Simulation summary

formula & symmetry & method & result \\
\hline
ordered In$_{1.5}$Al$_{0.5}$O$_{3}$ & No. 146 & MACE-MPA-0 (machine-learned potential) & Voigt–Reuss–Hill shear modulus 75.54 GPa; VRH Young's modulus 196.6 GPa; C$_{11}$ 295.7 GPa; C$_{12}$ 138.8 GPa; C$_{13}$ 100.5 GPa; C$_{33}$ 234.3 GPa \\
Mg3Y & Pm-3m & PET-OMAD-S (machine-learned potential) & Voigt–Reuss–Hill shear modulus 21.64 GPa; VRH Young's modulus 54.34 GPa; C$_{11}$ 50.45 GPa; C$_{12}$ 30.28 GPa; C$_{44}$ 35.86 GPa; VRH Poisson's ratio 0.255 \\
Pt$_{2}$Nb$_{3}$V$_{3}$ & No. 155 & GGA-PBEsol & Voigt–Reuss–Hill shear modulus 92.77 GPa; VRH Young's modulus 244.9 GPa; C$_{11}$ 346.1 GPa; C$_{12}$ 158.7 GPa; C$_{13}$ 178.8 GPa; C$_{33}$ 317.6 GPa \\
MnCdCl2 & C2/m & r²SCAN & Voigt–Reuss–Hill shear modulus 5.69 GPa; VRH Young's modulus 14.55 GPa; maximum zone-centre vibrational frequency of the computational cell 265.1 1/cm; maximum spin magnetic moment on a single atom 4.540 Bohr magnetons; VRH Poisson's ratio 0.279; isotropic aggregate V$_{P}$ 2.261 km/s \\
CuTiP2 & P4/nmm & MACE-MPA-0 (machine-learned potential) & Voigt–Reuss–Hill shear modulus 63.48 GPa; VRH Young's modulus 164.8 GPa; C$_{11}$ 181.7 GPa; C$_{12}$ 113.5 GPa; C$_{13}$ 94.30 GPa; C$_{33}$ 264.4 GPa \\
MoCoPt2 & Cmcm & SevenNet-0 (machine-learned potential) & Voigt–Reuss–Hill shear modulus 52.43 GPa; VRH Young's modulus 146.1 GPa; maximum zone-centre vibrational frequency of the computational cell 179.0 1/cm; mixing energy relative to MoCo$_{3}$ and MoPt$_{3}$ in the P63/mmc structure -30.83 meV per atom; VRH Poisson's ratio 0.393; isotropic aggregate V$_{P}$ 4.362 km/s \\
Ti$_{2}$HfSc$_{6}$Mg$_{3}$ & No. 65 & PET-MAD-S 1.6 (machine-learned potential) & Voigt–Reuss–Hill shear modulus 26.50 GPa; VRH Young's modulus 68.41 GPa; maximum zone-centre vibrational frequency of the computational cell 225.3 1/cm; mixing energy relative to MgSc$_{2}$Hf and MgSc$_{2}$Ti in the P4/mmm structure 6.493 meV per atom; VRH Poisson's ratio 0.291; isotropic aggregate V$_{P}$ 4.892 km/s \\
TiMnRhGe & F-43m & LDA & Voigt–Reuss–Hill shear modulus 108.5 GPa; VRH Young's modulus 283.8 GPa; C$_{11}$ 399.9 GPa; C$_{12}$ 167.9 GPa; C$_{44}$ 103.8 GPa; VRH Poisson's ratio 0.307 \\
InBPSb & No. 160 & MACE-MPA-0+D3(BJ) (machine-learned potential) & Voigt–Reuss–Hill shear modulus 29.10 GPa; VRH Young's modulus 77.20 GPa; C$_{11}$ 121.1 GPa; C$_{12}$ 51.86 GPa; C$_{13}$ 44.93 GPa; C$_{33}$ 142.0 GPa \\
Ca5Se4Te & Immm & PET-OMat-S+D3(BJ) (machine-learned potential) & Voigt–Reuss–Hill shear modulus 32.67 GPa; VRH Young's modulus 80.27 GPa; VRH Poisson's ratio 0.228; isotropic aggregate V$_{P}$ 4.801 km/s; v$_{t}$ (polycrystal) 2.848 km/s; Debye temperature derived from elastic moduli 314.8 K \\
HgCu$_{2}$GeS$_{2}$Te$_{2}$ & No. 5 & GGA-PBEsol & Voigt–Reuss–Hill shear modulus 24.27 GPa; VRH Young's modulus 64.66 GPa; VRH Poisson's ratio 0.332; isotropic aggregate V$_{P}$ 3.889 km/s; v$_{t}$ (polycrystal) 1.950 km/s; Debye temperature derived from elastic moduli 227.7 K \\
Rb2SF4Br2 & I4/mmm & GGA-PBEsol & Voigt–Reuss–Hill shear modulus 4.58 GPa; VRH Young's modulus 12.45 GPa; C$_{11}$ 28.42 GPa; C$_{12}$ 9.29 GPa; C$_{13}$ 10.94 GPa \\
SnSiSe4 & I-4 & GGA-PBEsol & Voigt–Reuss–Hill shear modulus 10.29 GPa; VRH Young's modulus 25.65 GPa; C$_{11}$ 31.37 GPa; C$_{12}$ 0.20 GPa; C$_{13}$ 18.40 GPa \\
CrTi$_2$SiC$_4$ & P3m1 & GGA-PBEsol & Voigt–Reuss–Hill shear modulus 60.21 GPa; VRH Young's modulus 163.0 GPa; C$_{11}$ 298.3 GPa; C$_{12}$ 145.3 GPa; C$_{13}$ 143.0 GPa; C$_{33}$ 229.9 GPa \\
RhNaTe$_{2}$ & No. 164 & GGA-PBEsol & Voigt–Reuss–Hill shear modulus 24.39 GPa; VRH Young's modulus 62.36 GPa; C$_{11}$ 106.1 GPa; C$_{12}$ 36.41 GPa; C$_{13}$ 31.08 GPa; C$_{33}$ 47.97 GPa \\
ordered In$_{0.75}$Al$_{0.25}$P$_{0.5}$Sb$_{0.5}$ & No. 25 & GGA-PBEsol & Voigt–Reuss–Hill shear modulus 26.40 GPa; VRH Young's modulus 68.39 GPa; VRH Poisson's ratio 0.295; Vickers hardness (empirical model) 3.986 GPa; isotropic aggregate V$_{P}$ 4.278 km/s; v$_{t}$ (polycrystal) 2.305 km/s \\